scalar-relativistic CCSD(T) gives an isolated pair of neutral Hf and Tl atoms (lowest electronic state found, spin-unrestricted) (remark: unlike r2SCAN's) a net number of unpaired spins (1.5 Å apart) of 3.
scalar-relativistic PBE0 gives an isolated pair of neutral Lu and Pb atoms (lowest electronic state found, spin-unrestricted) (remark: unlike r2SCAN's) a net number of unpaired spins (0.7 Å apart) of 3 and a net number of unpaired spins (0.8 Å apart) of 3.